DFT results

With r²SCAN0, we obtain for LuY(BO3)2 [No. 2] an electronic permittivity of 2.98, a lowest optical vibration at Γ of -63 cm⁻¹ and a highest vibration at Γ, with the longitudinal shift of 1451 cm⁻¹.
With PBEsol, we obtain for La2Ga3AlN6 [No. 1] an electronic permittivity of 6.74, a lowest optical vibration at Γ of 90 cm⁻¹, a highest vibration at Γ, with the longitudinal shift of 739 cm⁻¹ and a mean frequency of the polar vibrations of 194 cm⁻¹.